Task: estimate the HSE06 ΔSCF on r2SCAN+rVV10 geometries result for a surface Hf atom (bonded to 6 O, and to O of the adsorbate; 3.0 Å below the adsorbate-free surface's top heavy atom) beside intact adsorbed H2O on amorphous HfO<sub>2</sub> with 6.7 OH groups/nm² (surface coverage 0.84 nm⁻²) (remark: its lab check passed, but had no case like this; one small patch, and a learned potential made the glass; less sure for a transition metal in a compound).
Answer: core-level Hf 4f7/2 binding-energy shift (relative to the substrate's own line) 0.40 eV